zinc-blende ZnS, zinc-site titanium (TiZn), overall spin moment 0 μB when the defect charge is +2, 1 μB when it is +1 / DD-r2SCAN (remark: such barriers missed their lab check, and real ones can be far lower) / classical activation energy for hole capture at charge +1, from the CC diagram 0.05 eV / Marcus activation energy for hole capture by the defect in charge state +1 0.04 eV
the reaction Ir(MeCp)(chd)* → Ir(MeCp)* + chd* on Ir(211), chd: 1,3-cyclohexadiene / harmonic transition-state theory on r2SCAN+rVV10//rev-vdW-DF2 (remark: the same calculation in rev-vdW-DF2 missed its lab check on barriers; an adsorbate's ring lies on the surface, and has nearly left its metal; DFT didn't follow the whole path; an earlier saddle may be higher) / log10(k1/s⁻¹), forward step, T = 200 °C 7.6 / log10(k1/s⁻¹), forward step, T = 300 °C 8.6 / log10(k1/s⁻¹), forward step, T = 400 °C 9.2
α-quartz germanium dioxide, germanium-site beryllium (BeGe), atoms exchanged with reservoirs of the pure elements / HSE06 hybrid DFT (remark: not checked against measurements) / formation energy ΔEf with the Fermi level at the center of the bandgap 2.64 eV / q minimizing the formation energy E_f(q) at EF = Eg/2 above the VBM -1 e / defect formation energy of the -1 charge state for EF at the valence band edge 5.43 eV / defect formation energy of the -2 charge state for EF at the valence band edge 8.62 eV
P63mc phase of GaN incorporating 1.2×10²¹ Ti atoms per cm³ in place of 2.78% of its Ga atoms, neutral dopant array, unrelaxed cell (undoped r2SCAN lattice), site symmetry m, SOC off / r2SCAN meta-GGA (remark: not checked against measurements; another form is close in energy, and other methods may prefer it; dopant states pin the Fermi level, so the carrier count is an estimate) / band centre of the lowest spin-majority Ti d band within the conduction band, measured from the valence band maximum 2.93 eV / lowest majority-spin conduction-band Ti d level, bottom relative to E_VBM 2.88 eV / top of the lowest Ti d level in the majority-spin channel of the conduction band above the valence band maximum 2.99 eV / lowest majority-spin Ti d-level occupancy in the CB 88 % / share on Ti of the lowest majority-spin Ti d level in the conduction band 83 %